Computed values

## gaseous ZrH(NHMe)3⁻, doublet, anion of: hydridotris(methylamido)zirconium
ωB97X-D3(BJ) results
remark: the ion is at best metastable
lowest Hirshfeld spin population on one methylamido ligand: 0.06
highest Hirshfeld spin population on one methylamido ligand: 0.08